DFT results

Q: What does RPBE//r²SCAN+rVV10 give for the reaction SnH2* → SnH* + H* (decomposition of an adsorbed fragment; the group's H moves to a surface Si atom that is bonded to its site) bridging neighbouring atoms of two dimers in one row (Si and Si) on otherwise clean Si(001)-2×1 (2.36 nm² cell) (remark: not checked against measurements; a state with two lone dangling bonds may have a lower, spin-polarized form)?
A: The reaction energy is -0.63 eV.